DFT results

PdSeO4 (C2/c), (110) surface by band alignment (HSE06, as a correction to r²SCAN+rVV10) => barrier height min(Φe, Φh) from CdTe at the HSE06 level -0.50 eV, hybrid-functional (HSE06) hole barrier ΔEv from CdTe for the most stable surface 2.08 eV, HSE06 CBO vs. CdTe at the lowest-energy facet -0.50 eV
MoSr3O6(21-34) (R-3) by band alignment (HSE06, as a correction to r²SCAN+rVV10) (remark: about 0.5 eV less on a face of like energy) => barrier height min(Φe, Φh) from CdTe at the HSE06 level -0.01 eV, hybrid-functional (HSE06) hole barrier ΔEv from CdTe for the most stable surface -0.01 eV